{"formula": "Rb6Co3Cl14", "sg": "P1", "xc": "r2SCAN+U+rVV10", "magnetic moment [μB/atom]": 0.22}
{"formula": "LiPuNS", "sg": "R-3m", "xc": "DFT (r2SCAN)", "magnetic moment [μB/atom]": 1.00}